First-principles data

rearranged form of bare β-Si3N4(0001), after replacing 2 N by 3 O at 5.3 places per nm², 1.50 nm² slab cell by r²SCAN+rVV10 (remark: a rebuilt layer, which a real surface needn't reach; the slab may be too thin) → mean Bader charge of lifted surface Si bonded to 4 O from the added atoms, before modification 3.18 e, average Bader atomic charge after the modification, for lifted surface Si bonded to 4 of the added O 3.24 e
initially clean NiAl(110) after adsorption of 17.3 S atoms per nm², 0.92 nm² slab cell by r²SCAN+rVV10 (remark: a rebuilt layer, which a real surface needn't reach; r2SCAN+rVV10's magnetism here may be an artefact) → mean Bader charge of lifted surface Al bonded to 4 S from the added atoms, before modification 1.51 e, average Bader atomic charge after the modification, for lifted surface Al bonded to 4 of the added S 2.34 e, mean d(Al–Ni) of intact back bonds before modification (lifted surface Al bearing 4 added S) 2.482 Å, average length of the remaining back bonds to Ni on the modified surface, for lifted surface Al binding 4 added S 2.529 Å
initially bare monoclinic HfO2(-111), after replacing 0.8 O per nm² by 2 Br each, 1.31 nm² cell by r²SCAN+rVV10 → mean net atomic charge (Bader) before modification, surface Hf that gains 1 added Br neighbors 2.69 e, post-modification mean Bader charge of surface Hf bound to 1 added Br 2.67 e, initial mean bond distance to back-bonded O neighbors, intact bonds, for surface Hf that takes up 1 added Br 2.153 Å, mean bond distance from surface Hf carrying 1 added Br to its back-bonded O neighbours, intact bonds, after modification 2.138 Å
initially clean MgO(100) with 0.7 adsorbed HF molecules per nm², 1.41 nm² slab cell by r²SCAN+rVV10 → mean net atomic charge (Bader) before modification, surface O that gains 1 added H neighbors -1.74 e, post-modification mean Bader charge of surface O bound to 1 added H -1.60 e, initial mean bond distance to back-bonded Mg neighbors, intact bonds, for surface O that takes up 1 added H 2.103 Å, mean bond distance from surface O carrying 1 added H to its back-bonded Mg neighbours, intact bonds, after modification 2.203 Å
a rearranged form of amorphous SiO2 with OH, after replacing 0.7 OH per nm² by Cl, 1.45 nm² cell by r²SCAN+rVV10 (remark: one patch of a glass that a learned potential made) → mean net atomic charge (Bader) before modification, surface Si that gains 1 added Cl neighbors 3.35 e, post-modification mean Bader charge of surface Si bound to 1 added Cl 3.29 e, initial mean bond distance to back-bonded O neighbors, intact bonds, for surface Si that takes up 1 added Cl 1.634 Å, mean bond distance from surface Si carrying 1 added Cl to its back-bonded O neighbours, intact bonds, after modification 1.626 Å
fluorinated rutile-type TiO<sub>2</sub>(110) (restructured, F in on-top and bridging positions) after a surface uptake of 7.0 HF nm⁻², 1.15 nm² slab cell by r²SCAN+rVV10 (remark: a rebuilt layer, which a real surface needn't reach; sensitive to the slab's thickness) → mean net atomic charge (Bader) before modification, surface Ti that gains 1 added F neighbors 2.39 e, post-modification mean Bader charge of surface Ti bound to 1 added F 2.41 e, mean bond length before surface modification of the Ti–F and Ti–O backbonds that stay unbroken (surface Ti that binds 1 of the added F atoms) 1.987 Å, average length of intact back bonds to F and O after modification, for surface Ti bonded to 1 added F 1.932 Å
clean Al(110) surface after uptake of 13.3 N atoms/nm², 0.90 nm² slab cell by r²SCAN+rVV10 (remark: a rebuilt layer, which a real surface needn't reach) → mean Bader charge of lifted surface Al bonded to 3 N from the added atoms, before modification 0.07 e, average Bader atomic charge after the modification, for lifted surface Al bonded to 3 of the added N 2.42 e, mean Al–Al back-bond length before modification (intact bonds, lifted surface Al bonded to 3 added N) 2.796 Å, Al–Al distance following modification, averaged over the intact back bonds of a lifted surface Al carrying 3 added N 3.020 Å
hydroxylated (0001) surface of α-Al<sub>2</sub>O<sub>3</sub>, carrying 15.3 bridging OH per nm², with 1.5 HF per nm² adsorbed, 1.37 nm² slab cell by r²SCAN+rVV10 (remark: a rebuilt layer, which a real surface needn't reach) → mean Bader charge of lifted surface O bonded to 1 H from the added atoms, before modification -1.44 e, average Bader atomic charge after the modification, for lifted surface O bonded to 1 of the added H -1.23 e
fluorinated (0001) face of wurtzite-phase ZnO carrying 5.6 bridging fluorine atoms per square nanometer, after adsorbing 3.7 molecules of HF per square nanometer, 1.08 nm² slab cell by r²SCAN+rVV10 (remark: a rebuilt layer, which a real surface needn't reach; the polar slab has an unscreened field) → mean net atomic charge (Bader) before modification, surface Zn that gains 1 added F neighbors 1.31 e, post-modification mean Bader charge of surface Zn bound to 1 added F 1.36 e, mean bond length before surface modification of the Zn–F and Zn–O backbonds that stay unbroken (surface Zn that binds 1 of the added F atoms) 2.001 Å, average length of intact back bonds to F and O after modification, for surface Zn bonded to 1 added F 2.005 Å
H-terminated Si(110) (one H per top Si atom) with 0.8 H per nm² replaced by F, 1.25 nm² slab cell by r²SCAN+rVV10 → mean net atomic charge (Bader) before modification, surface Si that gains 1 added F neighbors 0.67 e, post-modification mean Bader charge of surface Si bound to 1 added F 0.77 e, mean d(Si–Si) of intact back bonds, pre-modification, surface Si receiving 1 added F 2.345 Å, mean bond distance from surface Si carrying 1 added F to its back-bonded Si neighbours, intact bonds, after modification 2.347 Å
initially bare Cu(110), after adsorbing 5.6 Cl per nm², 0.72 nm² cell by r²SCAN+rVV10 → mean net atomic charge (Bader) before modification, surface Cu that gains 1 added Cl neighbors 0.00 e, post-modification mean Bader charge of surface Cu bound to 1 added Cl 0.23 e, mean d(Cu–Cu) of intact back bonds, pre-modification, surface Cu receiving 1 added Cl 2.474 Å, mean bond distance from surface Cu carrying 1 added Cl to its back-bonded Cu neighbours, intact bonds, after modification 2.507 Å
(-111) surface of monoclinic ZrO<sub>2</sub>, bare at first, then loaded with 6.8 HCl per nm², 1.33 nm² slab cell by r²SCAN+rVV10 (remark: a rebuilt layer, which a real surface needn't reach) → mean net atomic charge (Bader) before modification, surface Zr that gains 1 added Cl neighbors 2.65 e, post-modification mean Bader charge of surface Zr bound to 1 added Cl 2.65 e, initial mean bond distance to back-bonded O neighbors, intact bonds, for surface Zr that takes up 1 added Cl 2.183 Å, mean bond distance from surface Zr carrying 1 added Cl to its back-bonded O neighbours, intact bonds, after modification 2.146 Å
clean Ni(100) surface after uptake of 1.0 S atoms/nm², 0.96 nm² slab cell by r²SCAN+rVV10 → mean net atomic charge (Bader) before modification, surface Ni that gains 1 added S neighbors -0.01 e, post-modification mean Bader charge of surface Ni bound to 1 added S 0.12 e, mean d(Ni–Ni) of intact back bonds, pre-modification, surface Ni receiving 1 added S 2.428 Å, mean bond distance from surface Ni carrying 1 added S to its back-bonded Ni neighbours, intact bonds, after modification 2.464 Å
initially bare TiN(100), after adsorbing 22.4 O per nm², 0.71 nm² cell by r²SCAN+rVV10 (remark: a rebuilt layer, which a real surface needn't reach; the slab may be too thin) → mean net atomic charge (Bader) before modification, surface Ti that gains 1 added O neighbors 1.78 e, post-modification mean Bader charge of surface Ti bound to 1 added O 2.04 e, initial mean bond distance to back-bonded N neighbors, intact bonds, for surface Ti that takes up 1 added O 2.110 Å, mean bond distance from surface Ti carrying 1 added O to its back-bonded N neighbours, intact bonds, after modification 2.144 Å
initially bare NiSi(010), in the setting Pnma, whose b is the shortest axis, after adsorbing 14.2 Br per nm², 1.13 nm² cell by r²SCAN+rVV10 (remark: a rebuilt layer, which a real surface needn't reach; the starting surface has a lower form) → mean net atomic charge (Bader) before modification, surface Si that gains 1 added Br neighbors 0.29 e, post-modification mean Bader charge of surface Si bound to 1 added Br 0.96 e, average bond length d<sub>avg</sub> of unbroken back bonds to Ni and Si (pre-modification, surface Si that bonds to 1 added Br) 2.365 Å, average length of intact back bonds to Ni and Si after modification, for surface Si bonded to 1 added Br 2.303 Å
restructured hydroxylated hexagonal La<sub>2</sub>O<sub>3</sub>(0001) carrying OH, following ligand exchange of 0.8 OH nm⁻² for F, 1.20 nm² slab cell by r²SCAN+rVV10 → mean net atomic charge (Bader) before modification, surface La that gains 1 added F neighbors 2.15 e, post-modification mean Bader charge of surface La bound to 1 added F 2.16 e, initial mean bond distance to back-bonded O neighbors, intact bonds, for surface La that takes up 1 added F 2.533 Å, mean bond distance from surface La carrying 1 added F to its back-bonded O neighbours, intact bonds, after modification 2.528 Å
initially bare Si0.5Ge0.5(100), with buckled dimers (p(2×2)), after adsorbing 8.2 F per nm², 1.23 nm² slab cell by r²SCAN+rVV10 (remark: a rebuilt layer, which a real surface needn't reach; one random arrangement of the alloy) → mean net atomic charge (Bader) before modification, surface Si that gains 2 added F neighbors 0.10 e, average bond length d<sub>avg</sub> of unbroken back bonds to Ge and Si (pre-modification, surface Si that bonds to 2 added F) 2.384 Å, average length of intact back bonds to Ge and Si after modification, for surface Si bonded to 2 added F 2.394 Å
AlN(10-10), with one F on each top Al and one H on each top N, after adsorbing 6.5 HF per nm², 0.93 nm² cell by r²SCAN+rVV10 (remark: a rebuilt layer, which a real surface needn't reach) → mean Bader charge of lifted surface Al bonded to 1 F from the added atoms, before modification 2.53 e, average Bader atomic charge after the modification, for lifted surface Al bonded to 1 of the added F 2.60 e, mean d(Al–N) of intact back bonds before modification (lifted surface Al bearing 1 added F) 1.893 Å, average length of the remaining back bonds to N on the modified surface, for lifted surface Al binding 1 added F 2.034 Å
rearranged clean β-Ga<sub>2</sub>O<sub>3</sub>(010) + 10.2 adsorbed HBr per nm², 1.37 nm² slab cell by r²SCAN+rVV10 (remark: a rebuilt layer, which a real surface needn't reach) → mean Bader charge of lifted surface Ga bonded to 3 Br from the added atoms, before modification 1.88 e, average Bader atomic charge after the modification, for lifted surface Ga bonded to 3 of the added Br 1.53 e, mean d(Ga–O) of intact back bonds before modification (lifted surface Ga bearing 3 added Br) 1.829 Å, average length of the remaining back bonds to O on the modified surface, for lifted surface Ga binding 3 added Br 1.911 Å
F-covered diamond(100) at 2.0 F atoms/nm², starting from the clean (2×1) symmetric-dimer surface, 1.01 nm² slab cell by r²SCAN+rVV10 (remark: r2SCAN+rVV10's magnetism here may be an artefact) → mean net atomic charge (Bader) before modification, surface C that gains 1 added F neighbors -0.04 e, post-modification mean Bader charge of surface C bound to 1 added F 0.63 e, mean d(C–C) of intact back bonds, pre-modification, surface C receiving 1 added F 1.469 Å, mean bond distance from surface C carrying 1 added F to its back-bonded C neighbours, intact bonds, after modification 1.557 Å
(111)-oriented bixbyite In<sub>2</sub>O<sub>3</sub> hydroxylated to 3.4 bridging OH per nm² and then covered with 1.1 adsorbed HF per nm², 1.78 nm² slab cell by r²SCAN+rVV10 (remark: a rebuilt layer, which a real surface needn't reach) → mean net atomic charge (Bader) before modification, surface In that gains 1 added F neighbors 1.93 e, post-modification mean Bader charge of surface In bound to 1 added F 1.99 e, initial mean bond distance to back-bonded O neighbors, intact bonds, for surface In that takes up 1 added F 2.178 Å, mean bond distance from surface In carrying 1 added F to its back-bonded O neighbours, intact bonds, after modification 2.212 Å
initially clean InP(110) after adsorption of 8.2 F atoms per nm², 1.47 nm² slab cell by r²SCAN+rVV10 (remark: a rebuilt layer, which a real surface needn't reach) → mean net atomic charge (Bader) before modification, surface In that gains 1 added F neighbors 0.90 e, post-modification mean Bader charge of surface In bound to 1 added F 1.22 e, initial mean bond distance to back-bonded P neighbors, intact bonds, for surface In that takes up 1 added F 2.538 Å, mean bond distance from surface In carrying 1 added F to its back-bonded P neighbours, intact bonds, after modification 2.557 Å